Q: What does DFT-r2SCAN give for ordered GeSe0.5S1.5 (P1, triclinic) (remark: doubtful: it includes the strain energy of another functional's geometry)?
A: The energy of mixing from GeSe2 and GeS2 in the Fdd2 structure is 2.486 meV/atom.

Q: What does rev-vdW-DF2 give for neutral antisite Mo on the Te sublattice in WMoS3Te (P3m1, trigonal) (24-atom supercell)?
A: The mean outward shift of the defect site's first shell of neighbours is -0.083 Å and the largest shift of a host atom is 0.100 Å.

Task: estimate the DFT-r2SCAN result for Bi substituting for Pb in Pb2ZrTiO6 (Pmm2) (25% Bi).
Answer: net spin moment of the cell 0.959 μB and largest spin moment on one atom 0.437 μB

Q: What does DFT-PBE give for a (0 0 1)-oriented beta-GaAlO3 surface (5.6 Å slab)?
A: The electron affinity is 4.68 eV.

Q: What does r2SCAN+rVV10 give for a sheet of GeCrTe3 (R-3) (1 layer)?
A: The ionization potential is 5.04 eV.

Task: estimate the AM05 result for a (0 1 0)-oriented ordered Si0.5Ge0.5 surface (C2/c, monoclinic) (11.8 Å layer with hydrogen surface passivation).
Answer: ionization potential 4.34 eV

Task: estimate the DFT-PBE result for Ag substituting for Sn (site 2 of 2) in a sheet of CdSn3O4 (8.33% Ag).
Answer: density of states within about 0.4 eV of the Fermi level 0.171 states/eV per atom

Task: estimate the DFT-r2SCAN result for a (1 1 0)-oriented θ-aluminum(III) oxide surface (C2/m, monoclinic) (5.7 Å slab).
Answer: calculated smallest direct gap 4.674 eV
As measured, bulk Al2O3 (α (sapphire), R-3c) has a band gap of 8.8 eV.

Q: What does BLYP give for a (0 1 0)-oriented Rh2O3(II)-type diindium trioxide surface (8.3 Å slab)?
A: The ionization potential is 5.99 eV.
Experiment gives In2O3 (Ia-3) an ionisation energy of 8.15 eV.

Q: What does PET-MAD-S 1.6 (machine-learned potential) give for Na2AgCuI4 (P-42m, tetragonal)?
A: The bulk modulus is 20 GPa.

Task: estimate the DFT-PBEsol result for Mg2CuZnO4 (Pmmm, orthorhombic).
Answer: energy of formation -1.83 eV per atom

Q: What does DFT (LDA) give for a freestanding sheet of SbP2 (P2_1/m, monoclinic) (number of layers: 1)?
A: The cleavage energy is 0.66 J/m².